DFT results

r2SCAN + spin-orbit coupling run on AsSF in P2₁/m finished: valence spin splitting = 0.00 meV, valence spin splitting coefficient α = 0.00 eV Å, conduction spin splitting = 0.00 meV, conduction spin splitting coefficient α = 0.00 eV Å
r2SCAN meta-GGA run on Zn₄Ag₃ in P6₃/m finished: plasma frequency = 7.16 eV, rms Fermi velocity = 11.0 ×10⁵ m/s, resistivity times mean free path = 11.1 ×10⁻¹⁶ Ω m², lowest plasma frequency = 6.46 eV, highest plasma frequency = 8.38 eV, resistivity times mean free path along best axis = 8.46 ×10⁻¹⁶ Ω m²
r2SCAN meta-GGA run on MgSc₃ in P4/mmm finished: states at the Fermi level = 0.69 per eV per atom
r2SCAN+rVV10 shifted to the HSE06 gap run on C₂₂H₁₃ClN₂ in P-1 finished: refractive index at long wavelengths = 2.02, electronic permittivity = 4.06, refractive index at 589 nm = 2.20, birefringence at long wavelengths = 0.840, birefringence at 589 nm = 1.169, onset of direct absorption at 1 per μm = 2.83 eV
r2SCAN+rVV10 run on Ag₂KCs₃As₂ in Pm finished: calculated band gap = 1.25 eV
r2SCAN meta-GGA run on NaZr2(AsO4)3 in R-3c finished: gap slope with pressure = 4.9 meV/GPa, calculated gap slope with log volume = -0.39 eV, calculated least direct gap slope with log volume = -0.39 eV, hydrostatic bulk modulus = 78.9 GPa
r2SCAN meta-GGA run on Ta₂SeS₂ in P2₁/m finished: shear modulus = 50.8 GPa, Young's modulus = 128 GPa, Poisson ratio = 0.26, density = 8.86 g/cm³, hydrostatic bulk modulus = 86.0 GPa, universal anisotropy index = 0.37
r2SCAN meta-GGA run on TaNbGe in Fmmm finished: nearest neighbours (Ge–Ge) = 2.64 Å, nearest neighbours (Ta–Ge) = 2.67 Å, nearest neighbours (Nb–Ge) = 2.68 Å
r2SCAN+rVV10 run on PbSrLi₂Sb₂ in P-3m1 finished: volume = 26.4 Å³/atom
HSE06 hybrid DFT run on CrAu₂FeS₄ in P-3m1 finished: calculated least direct gap = 1.51 eV, calculated band gap with spin-orbit coupling = 1.28 eV
r2SCAN meta-GGA run on SnGaSrH in P3m1 finished: electron mass (in the ab plane) = 0.17 m_e, electron mass (along c) = 1.2 m_e
r2SCAN+rVV10 run on C₈H₆ClN₃O in P-1 finished: elastic constant (C11) = 30.9 GPa, elastic constant (C12) = 7.5 GPa, elastic constant (C13) = 11.9 GPa, elastic constant (C22) = 17.9 GPa, elastic constant (C23) = 6.4 GPa, elastic constant (C33) = 47.3 GPa
r2SCAN+rVV10 run on HgCs₂I₂Br₂ in P2₁/m finished: energy above hull = 0.0 meV/atom, cohesive energy = 2.50 eV/atom, density = 4.89 g/cm³, formation energy with spin-orbit coupling = -1.331 eV/atom
r2SCAN+rVV10 run on InGeTe3 in P21/m finished: mean Bader charge (In) = 0.79 e, mean Bader charge (Ge) = 0.44 e, mean Bader charge (Te) = -0.41 e
r2SCAN+rVV10 run on InICl2 in P-1 finished: energy of formation = -1.17 eV/atom
r2SCAN meta-GGA run on Ni2GeP in Pbcm finished: electrons per atom (filled shells, P 3p) = 3.7, band centre from the Fermi level (filled shells, P 3p) = -4.78 eV